Simulation summary

formula & space group & case & method & remark & largest displacement magnitude among host-lattice atoms [Å] \\
\hline
strontium disilicide & P4132, No. 213 & neutral interstitial B atom (B_i), 24-atom cell & r2SCAN meta-GGA & - & 0.723 \\
ordered Ta0.5Nb0.5P & Cm, No. 8 & neutral interstitial H atom (H_i), 36-atom cell & r2SCAN meta-GGA & - & 0.037 \\
SnGe3Se2Te2 & Pm & neutral Li interstitial, 32-atom cell & rVV10 & - & 0.666 \\
beta-trisilicon tetranitride & - & neutral interstitial Li atom (Li_i), 28-atom cell & GGA-PBEsol & - & 0.065 \\
zirconium disulphide & P-3m1, No. 164 & neutral interstitial Cu atom (Cu_i), under -4.5% of biaxial strain in the (0001) plane, 27-atom cell & PBE+D3(BJ) & - & 0.119 \\
wurtzite cadmium monoxide & - & neutral Cd self-interstitial (Cd_i), 36-atom cell & GGA-PBEsol & - & 0.363 \\
ordered Ge0.75Si0.25 & R3m, No. 160 & neutral Si self-interstitial (Si_i), 28-atom cell & GGA-PBEsol & doubtful: the result may have an error that comes from the set-up or the analysis & 2.344 \\
ordered Sn0.5Ge0.25Si0.25 & P3m1, No. 156 & neutral Ge self-interstitial (Ge_i), 32-atom cell & DFT-LDA & - & 0.134 \\
Hf2SSeTe2 & P3m1, No. 156 & neutral interstitial H atom (H_i), 24-atom cell & PBE+D3(BJ) & - & 0.147 \\
cubic Sc2O3 & Ia-3 & neutral Sc interstitial, 40-atom cell & GGA-PBEsol & - & 0.605 \\
rock-salt tantalum(IV) carbide & Fm-3m, No. 225 & neutral interstitial H atom (H_i), 32-atom cell & r2SCAN meta-GGA & - & 0.169 \\
InO4ScZn & R3m, No. 160 & neutral Zn self-interstitial (Zn_i), 28-atom cell & GGA-PBEsol & - & 1.233 \\
N5ScV4 & P4/mmm, No. 123 & neutral N monovacancy (v_N) (3-fold site), 30-atom cell & GGA-PBE & - & 0.257 \\
InGaAlAs3 & Imm2 & neutral Li interstitial, 30-atom cell & r2SCAN meta-GGA & - & 0.076 \\
C3Ge2Si3Sn2 & Cm, No. 8 & neutral interstitial Li atom (Li_i), 30-atom cell & GGA-PBEsol & - & 0.127 \\
CaClF & P4/nmm, No. 129 & neutral Cl self-interstitial (Cl_i), under +0.75% of biaxial strain in the (001) plane, 24-atom cell & DFT-LDA & - & 2.462 \\